Crystal	Symmetry	Theory	Result
Bi4 Ni2 Rh1	C2/m, monoclinic	DFT (r2SCAN)	nearest-neighbour Ni–Bi distance 2.64 angstrom; nearest-neighbour Rh–Bi distance 2.74 angstrom
C₁₈H₁₂Br₂S₄	P2₁/c, monoclinic	r²SCAN+rVV10	cell volume per atom 12.4 Å3/atom
BaCuAl2	R-3m	DFT (r2SCAN)	wavelength of the reflectance dip 450 nm; reflectance at the dip 39 %
Ca2Cu4AuAs3	P-4m2	DFT (r2SCAN)	4p orbital population per As atom (occupied states) 4.4; band center ε_4p − E_F of occupied As states -3.63 eV
Cl6 Na2 Sr1 V1	R3, rhombohedral	r²SCAN+U+rVV10	theoretical minimum direct band gap 3.34 eV
Ag1 Au1 La2	P2₁/m, monoclinic	DFT (r2SCAN)	DOS at the Fermi level (SOC included) 0.67 per eV per atom
Br4 Cs2 O2 Pu1	P2₁/c, monoclinic	r²SCAN+U	2p orbital population per O atom (occupied states) 4.1; mean energy of the filled oxygen 2p states measured from the valence band edge -3.74 eV; 4p orbital population per Br atom (occupied states) 5.5; mean energy of the filled bromine 4p states measured from the valence band edge -0.81 eV
Au1 In3 Pd12	P4/mmm, tetragonal	DFT (r2SCAN)	optical absorption per unit volume of a small spherical particle in water between 400 and 700 nm 19 μm²/μm³; optical absorption per unit volume of a small spherical particle in water between 700 and 1350 nm 4.6 μm²/μm³
TlPbDyCl6	P-31c	r²SCAN+rVV10	formation energy per atom -1.93 eV per atom
N2 Sn2 Ti3 V1	P3m1, trigonal	DFT (r2SCAN)	V_zz at the V nucleus 0.69 ×10²¹ V/m²; (V_xx − V_yy)/V_zz at the V site 0.04; V NQCC (absolute value) 0.872 MHz; highest V NQR frequency 0.187 MHz
Sr2YbS3	P-3m1	r²SCAN+rVV10	interband imaginary permittivity ε″ at 0.5 eV 6.4; interband imaginary permittivity ε″ at 0.75 eV 3.7; interband imaginary permittivity ε″ at 1 eV 2.3; interband imaginary permittivity ε″ at 1.25 eV 1.8; interband imaginary permittivity ε″ at 1.5 eV 1.5; interband imaginary permittivity ε″ at 2 eV 1.3
La2Ir3Si5	Ibam	DFT (r2SCAN)	resistivity–mean free path product along the worst axis 40.5 ×10⁻¹⁶ Ω m²
argyrodite-type Ag₈TiS₆	-	DFT (r2SCAN)	shear elastic modulus 8.6 GPa; Young's modulus of elasticity 24.3 GPa; Poisson coefficient 0.42; ρ 6.06 g/cm^3; bulk modulus of elasticity 51.4 GPa; universal elastic anisotropy index 0.45
Ag2 Al1 Bi1 S4	Pmn2₁, orthorhombic	DFT (r2SCAN)	ΔE(VB1–VB2) 0.00 eV
K2 Pm1 Sc1 Se4	P2/m, monoclinic	r²SCAN+rVV10	nearest-neighbour Sc–Se distance 2.76 angstrom; nearest-neighbour Pm–Se distance 2.91 angstrom; nearest-neighbour K–Se distance 3.20 angstrom
Lu1 O8 Rb1 Se2	C2/m, monoclinic	DFT (r2SCAN)	ΔE(VB1–VB2) 0.00 eV
Na2 Te4 U1 Y1	P2/m, monoclinic	hybrid DFT (HSE06)	theoretical minimum direct band gap 0.77 eV
Ba4InBi	C2/c	DFT (r2SCAN)	Ba 5d projected DOS at the Fermi level (states/eV per Ba atom) 0.33; In 5s projected DOS at the Fermi level (states/eV per In atom) 0.025; In 5p projected DOS at the Fermi level (states/eV per In atom) 0.53; Bi 6s projected DOS at the Fermi level (states/eV per Bi atom) 0.013; Bi 6p projected DOS at the Fermi level (states/eV per Bi atom) 0.082
Al4 Au3 Ba2 Sn1	P4̄m2, tetragonal	DFT (r2SCAN)	width of the hyperbolic region 0.00 eV; average interband ε₂ between 800 and 2500 nm 35
Ag4 Al1 Zn1	Cmmm, orthorhombic	DFT (r2SCAN)	cell volume per atom 16.2 Å3/atom
Rh3 W2 Zn1	P4/mmm, tetragonal	DFT (r2SCAN)	resistivity–mean free path product along the worst axis 12.1 ×10⁻¹⁶ Ω m²
C₁₀H₉N₃O₃	P1̄, triclinic	hybrid DFT (HSE06)	theoretical minimum direct band gap 4.03 eV; theoretical E_gap with SO coupling 4.01 eV
Ni12 P7 U2	P6̄, hexagonal	DFT (r2SCAN)	formation energy per atom -0.71 eV per atom
Po4 U1 Yb1	Imm2, orthorhombic	r²SCAN+rVV10	5f orbital population per U atom (occupied states) 2.9; band center ε_5f − E_F of occupied U states -0.74 eV; 6p orbital population per Po atom (occupied states) 4.2; band center ε_6p − E_F of occupied Po states -2.26 eV